DFT results

According to r2SCAN ΔSCF, the Ge–F complex (Ge_{Ga}–F_{N}) in alpha-GaN (charge +1, atom: N with 3 Ga at 1.94 to 1.97 Å and 1 Ge at 1.98 Å, 2.0 Å from the defect) (remark: such values missed their lab check) has a N 1s BE shift vs. pristine crystal of 0.35 eV, an initial-state N 1s binding-energy shift with respect to the pristine crystal of 0.50 eV and a ΔEB(N 1s) due to final-state effects (vs. the pristine host) of -0.15 eV.
According to r2SCAN ΔSCF on r2SCAN+rVV10 geometries, an N atom (in C6H18HfMgN3O; bonded to 2 C and Hf; one of 2 alike) of the adsorbed product of the step Mg-O-H* + Hf(NMe2)4 → Mg-O-Hf(NMe2)3* + HNMe2 (earlier: MgCp2 binds at O-H and loses Cp as CpH, then H2O replaces the grafted group's Cp with OH, releasing CpH) on α-cristobalite SiO₂(101) slab with single (Q3) silanols at a coverage of 4.9 nm⁻² (θ = 0.61 nm⁻²) (remark: not checked against measurements; the product may have lower forms) has a N 1s XPS chemical shift vs. N bonded to 2 C and one Hf in gaseous tetrakis(dimethylamido)hafnium of 0.55 eV, an initial-state contribution to ΔCEBE(N 1s) w.r.t. N bonded to 2 C and Hf in an isolated Hf(NMe2)4 molecule of 0.95 eV and a screening contribution ΔE_scr to the N 1s XPS shift from N with 2 C and one Hf as nearest neighbours in Hf(NMe2)4 vapour of -0.40 eV.
At the HSE06 ΔSCF on r2SCAN+rVV10 geometries level, an N atom (bonded to C and W) of intact adsorbed W(NtBu)2(NMe2)2 on pristine α-Al₂O₃(0001) (θ = 0.73 nm⁻²) (remark: not checked against measurements; less sure, as electrons probably drifted into a level that the hole pulls down) shows a core-level N 1s binding-energy shift (relative to N bonded to C and W in gaseous W(NtBu)2(NMe2)2) of 1.45 eV.
According to r2SCAN ΔSCF on r2SCAN+rVV10 geometries, an N atom (in C10H31N5Ta; bonded to 2 C and Ta; one of 3 alike) of reacted Ta(NMe2)5 (turned into C10H31N5Ta (with H from the slab, on Ga and O)) on amorphous InGaZnO₄ with 6.9 OH groups/nm² (θ = 0.86 nm⁻²) (remark: not checked against measurements; one small patch, and a learned potential made the glass; the surface is metastable, as it has a lower form; other products may be lower) has a core-level N 1s binding-energy shift (relative to N bonded to 2 C and Ta in gaseous Ta(NMe2)5, the mean over its unlike such atoms) of 0.09 eV, an initial-state part of the N 1s shift (relative to N bonded to 2 C and Ta in gaseous Ta(NMe2)5, the mean over its unlike such atoms) of 0.99 eV and a final-state (screening) part of the N 1s shift (relative to N bonded to 2 C and Ta in gaseous Ta(NMe2)5, the mean over its unlike such atoms) of -0.90 eV.
According to HSE06 ΔSCF on r2SCAN geometries, interstitial O in wurtzite AlN (space group P63mc) (charge 0, atom: N with 1 O at 1.47 Å and 3 Al at 1.84 to 2.00 Å, 1.5 Å from the defect) (remark: such values missed their lab check) has a N 1s BE shift vs. pristine crystal of 1.45 eV.
At the RPBE ΔSCF on r2SCAN+rVV10 geometries level, an N atom (in NH2; bonded to 2 H, and to 2 Mo of the surface) of the adsorbed product of the step NH3 → NH2* + H* (NH3 dissociates at a bond to H) on Mo(110) with half a monolayer of O adsorbed at three-fold hollows in a (2×1) pattern (θ = 0.89 nm⁻²) (remark: not checked against measurements; the product may have lower forms) shows a nitrogen 1s core-electron binding energy shift (ΔCEBE) from N bonded to 3 H in gaseous NH₃, after addition of the work function of the surface without adsorbate of -2.57 eV.
At the RPBE ΔSCF on r2SCAN+rVV10 geometries level, an N atom (in C4H12N2Si; bonded to 2 C and Si) of reacted SiH2(NMe2)2 (split into C4H12N2Si (on Al and Ru) and 2 × H (on Ru)) on clean RuAl(110) surface (θ = 1.00 nm⁻²) (remark: not checked against measurements; other products may be lower) shows a core-level N 1s binding-energy shift (relative to N bonded to 2 C and Si in gaseous SiH2(NMe2)2, after adding the adsorbate-free surface's work function) of -1.11 eV.
At the PBEsol ΔSCF on r2SCAN+rVV10 geometries level, an N atom (in C8H25HfN4; bonded to 2 C and Hf, and to Hf of the surface) of reacted Hf(NMe2)4 (turned into C8H25HfN4 (with H from the slab, on Hf and O)) on amorphous HfO₂ with 6.7 OH groups/nm² (θ = 0.84 nm⁻²) (remark: not checked against measurements; one small patch, and a learned potential made the glass; other products may be lower) shows a N 1s XPS chemical shift vs. N bonded to 2 C and one Hf in gaseous tetrakis(dimethylamido)hafnium of -0.59 eV.
At the HSE06 ΔSCF on r2SCAN+rVV10 geometries level, an N atom (in C5H9N2, which has no bond to the surface; bonded to 3 C; one of 2 alike) of reacted 1,3-dimethylimidazol-2-ylidene (turned into C5H9N2 (with H from the slab, with no bond to the surface)) on OH-terminated 4H-SiC(0001) (one OH per surface Si atom) (θ = 1.02 nm⁻²) (remark: not checked against measurements; an idealized termination; other products may be lower; less sure, as electrons probably drifted into a level that the hole pulls down) shows a core-level N 1s binding-energy shift (relative to N bonded to 3 C in gaseous IMe) of 1.83 eV.
At the PBEsol ΔSCF on r2SCAN geometries level, an N atom (bonded to 5 Ti at 2.03 to 2.13 Å; 3.5 Å from the defect's centre; in the electrode's outer plane against the amorphous HfO2) at Si on Hf's site (3.4 Å into the amorphous HfO2 from the electrode's outer plane) in a stack of pair of (001) TiN electrodes separated by amorphous HfO₂ and amorphous SiO₂ (stack enriched in O by 1.7 atoms/nm²) (remark: atoms' shifts narrowly missed their lab check; one small model of the interface; includes a wider rearrangement of the stack) shows a N 1s BE shift vs. the same atom without the defect of -0.24 eV, a contribution of initial-state effects to the nitrogen 1s XPS shift compared with the same atom without the defect of -0.24 eV and a core-hole screening contribution to the N 1s shift with respect to the same atom in the absence of the defect of 0.00 eV.
According to HSE06 ΔSCF on r2SCAN+rVV10 geometries, an N atom (in C6H18HfN3; bonded to 2 C and Hf; accepting an H bond from N; one of 3 alike) of the adsorbed product of the step N-H* + HfCp(NMe2)3 → N-Hf(NMe2)3* + CpH on (0001)-oriented β-Si₃N₄ with surface concentrations of 6.0 × 10¹⁴ NH₂/cm² and 6.0 × 10¹⁴ NH/cm² (θ = 0.67 nm⁻²) (remark: not checked against measurements; the product may have lower forms) has a N 1s BE shift with respect to N attached to 2 C and one Hf in the free CpHf(NMe2)3 molecule of -1.61 eV.
According to PBEsol ΔSCF on r2SCAN geometries, a vacancy of Si next to interstitial H in Si2N2O (space group Cmc21) (charge -3, atom: N with 2 Si at 1.62 Å, 1.8 Å from the defect) (remark: such values missed their lab check) has a N 1s BE shift vs. pristine crystal of -4.37 eV.